Calculations on a two-dimensional crystal of manganic chloride (MnCl3) [P3_212] (thickness of 2 layers) with LDA (remark: not the ground state) yield a largest single-site spin moment (m_max) of 3.946 μ_B.